RPBE//r2SCAN+rVV10 gives the reaction N2H4(g) + H* → N2H3* + H2(g) (exchange with a surface group; the molecule's H atom bonds to the surface group's H atom, and the rest of the molecule stays on the surface) at a surface Al atom on H-covered AlN(0001) (0.75 ML H (per top-layer atom), cell area 1.00 nm²) (remark: not checked against measurements; other bonds change too) a reaction energy from separated reactants to separated products of -2.40 eV, a ΔE_rxn from separated reactants to products still adsorbed on the surface of -2.48 eV and a ΔE_des (gaseous product) of 0.08 eV. HSE06-D3(BJ)//r2SCAN+rVV10 with a ωB97M-V cluster correction predicts that the etch step F(g) → F (on the site's own Ge), with the surface's Si-Si and Ge-F parted, and Si-F formed (the first reaction of F• near the Ge-Si back bond of (*Si)GeF3; once the site has reacted with 2 F2; Ge in place of the reacting Si atom) on F-terminated Si(100)-(2×1), one F per dimer atom (1.18 nm² surface cell) (remark: not checked against measurements) has a reaction energy referenced to the separated reactants of -3.45 eV.